Calculated properties

Task: estimate the DFT (r2SCAN) result for fergusonite YTaO4 in #15.
Answer: ε_inf 4.31

Q: What does derived from G₀W₀@r2SCAN give for Ga2TeSe2 in I41md?
A: The calculated absolute deviation of the G₀W₀ quasiparticle gap from 2.3 eV is 0.71 eV.

Task: estimate the derived from G₀W₀@r2SCAN result for vacancy-ordered double perovskite Rb2PtI6.
Answer: calculated absolute deviation of the G₀W₀ quasiparticle gap from 2.3 eV 0.55 eV

Task: estimate the DFT (r2SCAN) result for PtGeS in #29 (temperature: 300).
Answer: highest principal lattice thermal conductivity (LTC) at 300 K from an r2SCAN phonon BTE calculation 25.57 W/m-K, average lattice thermal conductivity κ_L at 300 K without isotope scattering (Boltzmann transport equation, r2SCAN) 23.61 W/m-K, four-phonon contribution to the total scattering rate of heat-carrying phonons at 300 K (BTE, r2SCAN) 3 % and thermal-conductivity-weighted median phonon mean free path at 300 K from r2SCAN BTE calculations 143.8 nm

Q: What does hybrid DFT (HSE06) give for Rb2MgGeCl6 in #26?
A: The calculated E_g^dir is 3.47 eV.

Q: What does DFT (r2SCAN) give for cubic PbTiO3 in #221?
A: The highest hole effective mass in any crystal direction is 0.481 mₑ, the energy separation to the next band at the valence band maximum is 1.14 eV and the electron Fermi surface complexity factor is 22.4.

Task: estimate the r2SCAN+rVV10 result for BaMg2SnBi in #129 (wavelength: 633, thickness: 10).
Answer: CIELAB b* -5, chroma C* 5, solar absorptance of a flat surface 50 %, luminous transmittance in daylight (10 nm film) 20 %, width of the photon-energy range with indefinite permittivity 0.80 eV and difference in reflectivity between polarization directions at a wavelength of 633 nm 9 points

Q: What does r2SCAN+rVV10 give for KZnScSe3 in #11?
A: The decomposition energy (negative if stable) is 30 meV atom⁻¹.

Q: What does DFT (r2SCAN) give for SrCd3 in Cmcm?
A: The mass density is 6.61 g/cm^3, the decomposition energy (negative if stable) is 9 meV atom⁻¹, the cohesive energy is 1.57 eV/atom and the total density of states (TDOS) at E_F is 0.54 per eV per atom.

Task: estimate the DFT-PBEsol result for Au4SnSb3 in #44.
Answer: maximum-to-minimum directional resistivity ratio 1.14, phonon contribution to the resistivity at T = 300 K along the best-conducting axis 23.03 μΩ cm, electrical resistivity of a square nanowire 8 nm wide at 300 K 39.1 μΩ cm, Drude relaxation time at 300 K 6.2 fs, Drude plasma frequency ω_p from PBEsol 5.72 eV and electron-phonon resistivity at 77 K in the Ziman approximation 5.46 μΩ cm

Q: What does r2SCAN+D4 give for ordered LuCuSe1.5S0.5 in #11?
A: The conduction-band effective mass is 0.65 mₑ.

Task: estimate the hybrid DFT (HSE06) result for LiBeBN2 in #25.
Answer: calculated energy gap 3.36 eV

Q: What does HSE06+D3 give for CaMgAsI in P-3m1?
A: The calculated E_g^dir is 3.25 eV, the mass density is 3.98 g/cm^3 and the decomposition energy (negative if stable) is 7 meV atom⁻¹.

Q: What does DFT-PBEsol give for Sn2Sb12P7 in #147 (wavelength: 633, thickness: 10)?
A: The average 400–700 nm optical absorption per particle volume for a small spherical nanoparticle in water is 8.7 μm² per μm³, the average 700–1350 nm optical absorption per particle volume for a small spherical nanoparticle in water is 2.0 μm² per μm³ and the mean interband contribution to Im ε between 800 and 2500 nm is 88.9.

Task: estimate the DFT (r2SCAN) result for CaIn7Sn in #156.
Answer: average 700–1350 nm optical absorption per particle volume for a small spherical nanoparticle in water 1.5 μm² per μm³ and average 400–700 nm optical absorption per particle volume for a small spherical nanoparticle in water 6.5 μm² per μm³

Task: estimate the r2SCAN+rVV10 result for CdCl2 in #166.
Answer: formation energy -1.43 eV/atom
Experimentally, it has a formation enthalpy of -93.6 kcal/mol (CdCl2 type, 298 K).